First-principles data

At the r²SCAN+rVV10 level, AgSb3 in R-3m, No. 166 shows a ρ of 7.59 g/cm3, an energy relative to competing phases of 110 meV/atom, a cohesive energy (E_coh) of 2.78 eV per atom and a DOS at the Fermi level of 0.48 per eV per atom.
At the r²SCAN level, Co6AlGe in P4/mmm, No. 123 shows a ρ of 8.32 g/cm3, an energy relative to competing phases of 27 meV/atom, a cohesive energy (E_coh) of 4.61 eV per atom and a DOS at the Fermi level of 0.39 per eV per atom.